Simulation summary

formula & space group & system & method & remark & valence band maximum below the vacuum level [eV] & experimental value \\
\hline
Sn$_{3}$Se$_{4}$S$_{2}$ & - & sheet & r²SCAN+D3(BJ) & - & 6.5 & - \\
GaAl$_{2}$SbAs$_{2}$ & P3m1, no. 156 & (11$\bar{2}$0) facet, 4.2 Å thick layer & rev-vdW-DF2 & - & 5.5 & - \\
ordered GeSb$_{2}$Se$_{0.5}$S$_{0.5}$Te$_{3}$ & - & sheet & DFT (LDA) & doubtful & 4.6 & - \\
ordered InTe$_{0.5}$Se$_{0.5}$ & Cm, no. 8 & sheet, 1-layer & HSE06@PBE & doubtful & 6.1 & - \\
YTeCl & P6$_{3}$mc, no. 186 & (11$\bar{2}$0) facet, 4.2 Å thick layer & HSE06@PBE & - & 6.1 & - \\
rock salt sodium chloride & - & (110) facet, 9.9 Å thick layer & HSEsol & - & 7.2 & NaCl (Fm-3m): ionisation energy 9 eV \\
GePtS2Se2 & P2/m & sheet, 1 layer & DFT-PBEsol & - & 6.0 & - \\
monoclinic gallium oxide & - & (100) facet, 6.0 Å thick layer & DFT-PBE & - & 7.0 & - \\
InTe & P63/mmc & sheet, 3 layers & PBE+D3(BJ) & - & 4.9 & - \\
In$_{3}$As$_{2}$Sb & P3m1, no. 156 & (11$\bar{2}$0) facet, 6.6 Å thick layer & DFT-PBE & - & 4.7 & - \\
alpha-cristobalite-like carbon dioxide & P4$_{1}$2$_{1}$2, no. 92 & (100) facet, 6.1 Å thick layer & DFT-PBE & - & 9.4 & - \\
Al2SeS & P63mc & sheet, 2 layers & DFT (LDA) & doubtful & 5.8 & - \\